First-principles data

At the PET-OMat-S (machine-learned potential) level, Hg₂Cd₂MgSe₅ (space group R3m) shows an elastic constant C44 of 12.85 GPa, a Poisson's ratio (Hill average) of 0.346, a longitudinal speed of sound in a polycrystal of 3.278 km/s, a transverse speed of sound in a polycrystal of 1.590 km/s and an elastic Debye temperature of 171.8 K.